* third intermediate in the aqueous cleavage of the Si-N bond of Si(NHSiH3)2F-NHSiH3 (a cluster model of silicon nitride) by F⁻, 3 further explicit waters, etchant at 1 mol/L, associative path; at this point: adduct: B3LYP-D4/C-PCM Si–N(leaving group) distance 1.812 Å, new-bond length d(Si–O) 1.774 Å, angle between the newly formed bond and the leaving-group bond 89 °
* gas-phase dissociative electron attachment e⁻ + BCl2(SMe) → BCl2⁻ + SMe: B2GP-PLYP-D3(BJ)//ωB97X-D3(BJ) (remark: not checked against measurements) thermodynamic threshold (T = 0 K) 3.16 eV
* titanium carbide (No. 225), W_i migration: DFT-r2SCAN QTAIM (Bader) net atomic charge of W at the saddle point 1.04 e, local magnetic moment on W in the transition state 0.0 Bohr magnetons, transition-state relaxation volume 27.8 Å^3, shortest W–C separation in the transition-state geometry 1.91 Å, shortest W–Ti separation in the transition-state geometry 2.19 Å
* F-covered Cu(100) (1.0 F atoms per nm² on the terrace), etch step *CuF + *F → CuF2(g) (the Cu is an adatom, and takes F from the terrace), in-plane supercell area: 1.01 nm2: r²SCAN+rVV10 (remark: the open-shell product is less sure) zero-point contribution to ΔE_rxn to the separated products -0.02 eV
* decomposition of adsorbed CCCC to adsorbed CCC and adsorbed atomic carbon on Al-terminated Al3Ti(110): r²SCAN+rVV10//rev-vdW-DF2 (remark: not checked against measurements) reaction energy with each species adsorbed separately -0.90 eV
* a-InGaZnO (In:Ga:Zn = 1:2:1), Zn atom (bonded to 5 O; 3.44 Å from the defect) at an O vacancy (charge 0; the missing O was bonded to 2 Ga and 1 Zn; nearest metals Ga at 1.5 Å, Ga at 1.6 Å, Zn at 2.1 Å, Zn at 3.4 Å and Ga at 3.5 Å): HSE06 on r²SCAN geometries (remark: such values missed their lab check; a learned potential made the glass) QCC C_Q for Zn-67 20.3 MHz
* clean, flat face-centered cubic Rh(322) surface, primitive surface unit cell: PBEsol + Boltzmann transport (remark: the same calculation in r2SCAN missed its lab check) surface diffuseness 1 − p (0 = fully specular) 0.802, excess resistivity × film thickness per surface, thick-film limit, mean over current directions 4.42 μΩ cm nm, dρ/d(1/t) per surface in the thick-film limit, J ∥ [01-1] 3.86 μΩ cm nm, dρ/d(1/t) per surface in the thick-film limit, J ∥ [4-3-3] 4.98 μΩ cm nm, degree of diffuse electron scattering 1 - p without relaxation (0 when purely specular) 0.777, slope of film resistivity versus inverse thickness per surface, thick-film limit, if surface scattering were fully diffuse 5.51 μΩ cm nm
* an isolated pair of neutral Se and Kr atoms, lowest electronic state found: scalar-relativistic r²SCAN energy difference ΔE between the second-lowest and lowest electronic configurations found at a separation of 0.3 Å 0.92 eV, energy difference ΔE between the second-lowest and lowest electronic configurations found at a separation of 0.35 Å 0.95 eV, energy difference ΔE between the second-lowest and lowest electronic configurations found at a separation of 0.4 Å 0.30 eV, energy difference ΔE between the second-lowest and lowest electronic configurations found at a separation of 0.5 Å 0.95 eV, energy difference ΔE between the second-lowest and lowest electronic configurations found at a separation of 0.6 Å 0.93 eV, energy difference ΔE between the second-lowest and lowest electronic configurations found at a separation of 0.7 Å 0.54 eV
* the reactant complex of the gas-phase reaction Mo(cyclo[CH2CHCHCHCHCHCH])(CO)2 + SiH3OH → MoH(cyclo[CH2CHCHCHCHCHCH])(OSiH3)(CO)2, singlet; second reactant: a molecular model of a lone silanol, in its smallest model; surface modeled: silica: ωB97M-V//ωB97X-D3(BJ) (remark: not checked against measurements) H_rel (298 K, separated reactants as zero) -105.4 kJ mol⁻¹
* freestanding ZrO2 membrane with (-111) faces and 6 cation layers, derived from the monoclinic P21/c polymorph, bare, doped with 1 La for Zr and 1 interstitial H per 44 Å² cell, dopants in the middle layers: r²SCAN+rVV10 (remark: not checked against measurements; the k-mesh can miss a band edge) ionisation energy I measured to the upper of the slab's two vacuum levels 6.83 eV, IE (lower-E_vac face) 6.25 eV, electron affinity (E_vac − EC), higher-E_vac face 3.48 eV, depth of the conduction band minimum below the lower of the two surface vacuum levels 2.89 eV, theoretical energy gap (counting any surface states) 3.35 eV
* the gas-phase reaction Mo((CH3)3CN)2Cl2 → Mo(CH3C(CH3)N)((CH3)3CN)Cl2 + CH3: a collision-limit estimate on ωB97M-V//PBE0-D3(BJ) with Lindemann falloff (remark: not checked against measurements) log₁₀ kub (s⁻¹), upper bound at T = 300 °C and p(N2) = 100 Pa -2.6
* a-InGaZnO4 (low density, 5.53 g/cc), In atom (neighbours O at 2.05, 2.06, 2.19, 2.26, 2.30 and 2.52 Å; nearest metal In at 3.10 Å; 4.59 Å from the defect) at an O vacancy (charge +1; the missing O was bonded to 2 In and 1 Ga; nearest metals In at 1.9 Å, In at 2.2 Å, Ga at 2.9 Å, Ga at 3.2 Å and Zn at 3.2 Å): HSE06 on r²SCAN geometries (remark: not checked against measurements; a learned potential made the glass; this method's Ga and In couplings were 30 to 70% too small in two measured radicals; the isotropic part lacks core polarization; this form is never the stable one in HSE06) Fermi contact term for ¹¹⁵In 27.3 MHz, weakest principal hyperfine coupling to the indium-115 nucleus 26.8 MHz, ¹¹⁵In hyperfine interaction along the principal axis of second-strongest coupling 27.1 MHz, largest-magnitude principal value of the ¹¹⁵In hyperfine tensor 27.9 MHz
* substrate-free ultrathin HfO2 film (polar orthorhombic Pmn21 parent phase, (110) orientation, 5 cation layers), Miller indices refer to a 3.4 × 5.1 × 3.8 Å cell, 2 O per 47 Å² cell on each surface replaced by 2 F each: one-shot HSE06 on r²SCAN+rVV10 orbitals and geometries (remark: not checked against measurements; the k-mesh can miss a band edge) IP (average of both sides) 9.49 eV, electron affinity E_vac − EC (avg. of both sides) 3.76 eV, theoretical energy gap (counting any surface states) 5.73 eV
* Gd-doped polar orthorhombic Hf0.5Zr0.5O2 (Pca2₁) with Gd on 12.5% of cation sites and charge-compensating vacancies on 3.12% of O sites, (111) growth plane, -2% biaxial strain, disorder represented by a single quasi-random Hf14Zr14Gd4O62 supercell: DFT-r2SCAN (remark: not checked against measurements) mean static dielectric constant at fixed strain 23.3, ε⊥ (static, normal to the film plane, fixed strain) 24.5, mean electronic dielectric constant 4.74, static dielectric constant along the long a axis at fixed strain 20.3, εb at fixed strain (static) 23.9, static dielectric constant along the polar c axis at fixed strain 25.5
* a-InGaZnO (In:Ga:Zn = 2:1:1), Zn atom (neighbours O at 1.89, 1.93 and 2.08 Å; H at 1.72 Å; nearest metal In at 2.93 Å; 1.72 Å from the defect) at an O vacancy holding two H (charge +2; as one H on metal and a hydroxyl; the missing O was bonded to 3 In and 1 Zn; nearest metals Zn at 1.8 Å, In at 2.1 Å, In at 2.4 Å, In at 2.4 Å and Ga at 3.8 Å): DFT-r2SCAN (remark: not checked against measurements; a learned potential made the glass; without the cell's charged background, about 0.2 eV higher per unit of positive charge; with the core hole its sign may differ) initial-state Zn 1s core-level binding energy shift relative to the Zn average in the defect-free film 0.87 eV, initial-state zinc 1s core-electron binding energy minus that of the same atom without the defect 0.97 eV
* hydroxylated m-ZrO2(-111) slab carrying 4.5 bridging OH per nm², MoO2Cl2 adsorbed on a full inhibitor layer of bis(dimethylamino)dimethylsilane (bound by SiMe2(NMe2)2 + H* → SiC4H12N* + C2H7N; 2.3 per nm²), less one molecule per cell,, 1.33 nm² periodic slab model: rev-vdW-DF2//r²SCAN+rVV10 (remark: not checked against measurements) non-dissociative adsorption energy (negative if bound) -2.34 eV
* clean (10-10) surface of GaN, reaction NH3(g) → NH2* + H* (dissociative adsorption; NH2 goes to the Ga atom and H to the N atom) at two bonded surface atoms (bare Ga and bare N), 1.32 nm² simulation cell: r²SCAN+rVV10 Bader charge of reacting Ga (TS) 1.68 e, Bader charge of reacting H (TS) 0.50 e
* 4H-silicon carbide, F on the C site, quasi-cubic C site, spin moment 1 μB in charge state +2 and 0 μB in charge state +1: DFT-r2SCAN (remark: one charge is never the lowest (negative U); such values missed their lab check) relaxation energy in charge state +2, from the equilibrium geometry of charge state +1 0.97 eV, Huang–Rhys S of the final charge state +2 after a vertical transition at the geometry of charge state +1 34, effective phonon frequency ħΩ for charge state +2 in the +2/+1 configuration coordinate diagram 27 meV, relaxation energy in charge state +1, from the equilibrium geometry of charge state +2 0.64 eV, Huang–Rhys S of the final charge state +1 after a vertical transition at the geometry of charge state +2 18, effective phonon frequency ħΩ for charge state +1 in the +2/+1 configuration coordinate diagram 32 meV
* tetragonal (P42/nmc) ZrO2 with Li on 6.25% of the cation sites and compensating vacancies on 4.69% of the O sites, stress-free, one quasi-random Zr30Li2O61 cell: r²SCAN+rVV10 (remark: this method missed its lab check; linear only in small fields) mean static dielectric constant at fixed strain 37.4, minimum principal static dielectric constant (clamped, constant strain) 23.6, middle principal static relative permittivity at fixed strain 32.7, largest principal static relative permittivity ε^S 55.9
* amorphous In-Ga-Zn oxide (In:Ga:Zn = 10:1:1), In atom (bonded to 6 O at 2.12 to 2.40 Å), defect-free, quenched sample 4: r²SCAN with semicore states (remark: such values missed their lab check, which had only other elements; a learned potential made the glass) ¹¹⁵In quadrupolar coupling constant C_Q -201 MHz
* freestanding (001)-oriented Hf0.5Zr0.5O2 thin film 8 cation layers thick, cut from the ferroelectric orthorhombic Pca2_1 phase, polarization axis c, Hf/Zr/Hf/Zr plane sequence, bare slab, positive and negative faces refer to the as-cut polarization: HSE06 on r²SCAN+rVV10 geometries (remark: not checked against measurements; the film left that phase as it relaxed, and what it became depends on the search) slab energy in excess of the bulk crystal divided by the total area of both surfaces 1.461 J m⁻², energy above the bulk monoclinic (P21/c) polymorph 368.5 meV per cation, E_vac(P+ face) − E_vac(P− face) -0.16 eV
* anatase TiO2 with 2 Al for Ti and 2 F for O in 8 formula units, lowest arrangement found, stress-free, space group P2221, the ideal anatase cell's axes a ≤ b, single domain at 0 K and fixed strain: r²SCAN+rVV10 with PBEsol's Born charges and ε∞ (remark: this method missed its lab check) average static dielectric constant 29.3, εs along a 36.8, static dielectric constant along b 36.8, εc(0) 14.3
* anatase TiO2 co-doped with 4 Sc and 4 Sb on Ti sites per 8 formula units, minimum-energy configuration among those examined, no residual stress, sp. gr. I-4m2, anatase parent-cell axes (a ≤ b), monodomain at constant strain and 0 K: DFT-PBEsol (remark: the same calculation in r2SCAN+rVV10 missed its lab check) average static dielectric constant 10.4, εs along a 11.2, static dielectric constant along b 11.2, εc(0) 8.71
* the aqueous conversion of [Mn(HO2)2(H2O)4]⁺ (octahedral, quintet, ligand bound by 2 O, protonated at O ×2) to [Mn(HO2)2(H2O)3]⁺ (square pyramidal, quintet, ligand bound by 2 O, protonated at O ×2), balanced by liquid water; ligand, in any protonation state: peroxide: r²SCAN-D4/SMD//B3LYP-D4 with no outer waters (remark: not checked against measurements) standard-state Gibbs free energy change (25 °C) 14.8 kJ mol⁻¹
* CuAl (No. 12), chemical (antisite) disorder, long-range order parameter S = 0.00, with 1 fully ordered and 0 fully disordered, static lattice, directionally averaged: PBEsol + Kubo-Greenwood (remark: not checked against measurements; the lattice partly rebuilt itself on relaxing; a cell changed shape, which a film might not allow; not fully relaxed) residual electrical resistivity 56.3 micro-ohm cm
* gas-phase dissociative electron attachment e⁻ + ZrMeF → ZrMe + F⁻: r²SCAN-D4//ωB97X-D3(BJ) (remark: not checked against measurements; a ground state's spin is unsure) thermodynamic threshold (T = 0 K) 3.53 eV
* gas-phase dissociation Mo(NtBu)2(NH2)2 → Mo(NtBu)(NH2)2 + NtBu: B2GP-PLYP-D3(BJ)//ωB97X-D3(BJ) (remark: not checked against measurements; a ground state's spin is unsure) ΔE_diss(0 K) 5.34 eV
* α-quartz silica (No. 154), Mg interstitial defect: DFT-HSE06 (remark: a lower state may be missing; the host's gap may be too narrow; this method missed its lab check) (+2/0) charge transition level above the VBM 5.44 eV, (+2/0) charge transition level below the CBM 2.37 eV
* few-layer MoSe2 (N = 6, stacking order AbA BcB AbA BcB AbA BcB), registry given bottom first, anions in caps: rev-vdW-DF2 with spin-orbit coupling (remark: not checked against measurements) layer-projected weight of the conduction band minimum (CBM) on layer 5 from the bottom 20 %, layer-projected weight of the conduction band minimum (CBM) on layer 6 from the bottom 6 %
* F-covered Pt(111) (8.4 F atoms per nm² on the terrace), etch step *PtF3 + *F → PtF4(g) (the Pt is an adatom, and takes F from the terrace), in-plane supercell area: 1.07 nm2: transition-state theory on RPBE//r²SCAN+rVV10 (remark: not checked against measurements; a higher saddle may lie on the way; its electronic state is in doubt; the products lie above the transition state) log10 of the first-order rate constant k (s⁻¹) for crossing the barrier at 25 °C 4.0, log10 of the first-order rate constant k (s⁻¹) for crossing the barrier at 250 °C 7.6, log10 of the first-order rate constant k (s⁻¹) for crossing the barrier at 600 °C 9.5
* a-Si2N2O, reaction Si-O + HBr → Si-Br + H-O of one molecule with one Si-O bond, attack on Si bonded to 2 O and 2 N, cleaving one typical 1.63 Å bond to O that bridges 2 Si at 135°: rev-vdW-DF2 on r²SCAN+rVV10 geometries (remark: the same calculation in r2SCAN+rVV10 missed its lab check on reaction energies; a learned potential made the glass) overall reaction energy from the free gas molecule and guest-free glass to the product (negative if downhill) 2.03 eV
* one Ag atom on free-standing pristine monolayer h-BN: HSE06+rVV10 on r²SCAN+rVV10 geometries (remark: not checked against measurements) activation energy for penetration of the sheet from the site where it lands 9.32 eV